Calculated properties

bare Cu(111) surface, reaction HfI4 → HfI3* + I* at a full inhibitor layer of butylphosphonic acid (bound by BuPO3H2 → PC4H10O3* + ½ H2; 5.4 per nm²), less one molecule per cell,, 1.48 nm² cell | r2SCAN+rVV10 (remark: not checked against measurements; the inhibitors move aside, over an unknown barrier; the reference layer relaxed to a lower form) | ΔE, separated reactants → adsorbed products: -0.84 eV
bare W(110), reaction [C6H5N]H* + SiH2(NEt2)2 → [C6H5N]SiH2(NEt2)* + HNEt2 (SiH2(NEt2)2 = bis(diethylamino)silane) at a full inhibitor layer of aniline (bound by aniline → C6H6N* + ½ H2; 2.7 per nm²), 1.48 nm² cell | optB88-vdW//r2SCAN+rVV10 (remark: not checked against measurements) | ΔE, separated reactants → adsorbed products: -0.07 eV